Computed values

[r2SCAN ΔSCF] diamond-cubic germanium, In at a substitutional site adjacent to S at a substitutional site (In_Ge–S_Ge), at the measured lattice, charge +1, atom: Ge with 3 Ge at 2.45 to 2.47 Å and 1 S at 2.47 Å, 2.5 Å from the defect (remark: such values missed their lab check; one k-point can split like atoms by about 0.3 eV): initial-state contribution to the Ge 2p core-level shift relative to the perfect crystal = 0.85 eV